We ran transition-state theory on ωB97M-V//r²SCAN+rVV10 on H2 adsorbed on a full inhibitor layer of HCOOH (bound by HCOOH + OH* → CHO2* + H2O; 1.4 per nm²) on methylated amorphous SiO₂ as a model for SiOCH, with 2.8 Si–CH₃ nm⁻² and 1.4 OH nm⁻² (cell footprint 1.45 nm²) (remark: r2SCAN+rVV10 missed its lab check on layers' densities and losses; one patch of a glass that a learned potential made; the slab may have a lower form) and found that its activation energy of non-dissociative desorption at 250 °C (Arrhenius) is 0.00 eV, its log10(k_des/s⁻¹) for molecular desorption at 150 °C is 12.0, its log10(k_des/s⁻¹) for molecular desorption at 250 °C is 12.1, its log10(k_des/s⁻¹) for molecular desorption at 350 °C is 12.1 and its log10(k_des/s⁻¹) for molecular desorption at 450 °C is 12.0.

When gaseous MoCl3(NMe2) (name: trichloro(dimethylamido)molybdenum) is calculated with ωB97X-D3(BJ), the shortest central atom–ligand distance d(Mo–Cl) is 2.263 Å, the longest Mo–Cl distance from the central atom to a ligand is 2.269 Å, the d(Mo–N) is 1.860 Å, the min ∠Cl-Mo-Cl is 103 °, the largest Cl–Mo–Cl bond angle is 122 ° and the narrowest Cl–Mo–N angle is 104 °.

We ran LAK on r²SCAN geometries on an O atom (bonded to 4 In at 2.09 to 2.31 Å) (the lower in coupling of 2 such) in amorphous In-Ga mixed oxide with a molar In-to-Ga ratio of 3:1 (quenched sample no. 1, free of defects) (remark: such values missed their lab check; a learned potential made the glass) and found that its oxygen-17 quadrupolar coupling C_Q is 2.03 MHz.

We ran PBEsol ΔSCF on r²SCAN+rVV10 geometries on a B atom (bonded to 3 O) of gaseous triisopropoxyborane (B(OiPr)3) (gas phase, single molecule) and found that its vacuum-referenced B 1s core-level binding energy calibrated against one experimental peak is 197.41 eV and its boron 1s core-electron binding energy shift (ΔCEBE) from B bonded to 3 Cl in gaseous BCl₃ is -2.57 eV.

When Yb-doped zinc-blende AlN (16.7% of cations replaced) (stress-free, Al₄₀Yb₈N₄₈ SQS supercell, one configuration) is calculated with HSE06 on r²SCAN+rVV10 geometries (remark: this method missed its lab check; 4f levels left out), the calculated energy gap (counting any defect levels) is 4.2 eV.

When V at an Ta site in a-Ta₄N₅ (averaged over sites) is calculated with RPBE on r²SCAN geometries (remark: not checked against measurements; a learned potential made the glass), the E_f of the substitutional defect relative to bulk V and bulk Ta is 0.15 eV.

When substitutional Si on the In site at the P-core 90° Shockley partial in cubic InP (indium phosphide) [#216] (Burgers vector 1/6⟨112⟩, line along ⟨110⟩, glide plane (111), core structure: glide set, with the double-period reconstruction, one defect per 16.7 Å of line) is calculated with dielectric-dependent r²SCAN hybrid on r²SCAN geometries (remark: the same calculation in r2SCAN missed its lab check in Si; includes the potential of a charged line, which depends on the cell), the E_b to the dislocation (q = +1, E_b > 0 attractive) is 0.27 eV.

We ran harmonic transition-state theory on rev-vdW-DF2 on the reaction TiCp2* → Ti(cyclo[CCHCHCHCH])(Cp)* + H* on N/Ti-terminated TiN(100) (remark: this method missed its lab check on barriers) and found that its log10 of the forward rate coefficient in s⁻¹ at 200 °C is 6.3, its log10 of the forward rate coefficient in s⁻¹ at 300 °C is 7.5, its log10 of the forward rate coefficient in s⁻¹ at 400 °C is 8.3 and its log10 k_b (s⁻¹ per site, unit coverages) at 300 °C is 9.3.

We ran DFT (PBEsol) on polar orthorhombic (Pca21) Hf0.5Zr0.5O2 with Ge on 6.25% of the cation sites ((111) film at +2% biaxial strain, one quasi-random Hf15Zr15Ge2O64 cell, uniform polarization reversal through the tetragonal structure) (remark: the same calculation in r2SCAN+rVV10 missed its lab check; the tetragonal structure is distorted; real films switch at far lower fields) and found that its forward intrinsic coercive field (maximum-slope estimate from the switching path) is 10.1 MV/cm and its homogeneous-switching coercive field from the path's steepest slope, backward is 6.0 MV/cm.

When the reaction (MeCp)* → cyclo[C(CH2)CHCHCHCH]* + H* on Ir(211) is calculated with rev-vdW-DF2 (remark: not checked against measurements), the reaction energy at infinite separation of the adsorbed species is -0.50 eV.

When the reaction dmbd* → CH3C(CH)C(CH2)CH3* + H* on Ru(0001) (dmbd: 2,3-dimethylbutadiene) is calculated with r²SCAN+rVV10//rev-vdW-DF2 (remark: the same calculation in rev-vdW-DF2 missed its lab check), the E_a from the adsorbed reactant is 0.22 eV and the apparent activation energy relative to the gas-phase reactant is -2.73 eV.

We ran r²SCAN+rVV10 on the reaction La* + F* + SiI4(g) → LaI* + SiFI3(g) at a top La atom (originally bonded to 9 F) on LaF₃ surface with (0001) orientation (simulation cell with a 1.33 nm² cross-section parallel to the surface) (remark: not checked against measurements) and found that its ΔE_rxn for the ligand-uptake step is -0.72 eV.